Task: estimate the PBEsol result for body-centered cubic Ni (remark: doubtful: the cell is unstable against strain in DFT).
Answer: C11 167.1 GPa, C12 249.5 GPa and C44 175.6 GPa

Q: What does LDA give for SnHf3O8 [P3m1, no. 156]?
A: The a-axis lattice constant is 6.271 angstrom, the unit-cell parameter c is 10.23 angstrom, the ρ_calc is 3.728 g/cc, the nearest-neighbor distance averaged over all atoms is 1.917 angstrom, the smallest first-neighbour distance of tin is 1.919 angstrom and the maximum first-shell bond length around tin is 1.919 angstrom.

Q: What does EAM (force field) give for NiCu [C2/m] (-1.2% uniaxial strain along [010])?
A: The cell volume per atom is 11 A^3/atom.

Q: What does PET-OMat-S (machine-learned potential) give for Al3P2As [P3m1, no. 156]?
A: The formation energy is -0.6 eV/atom.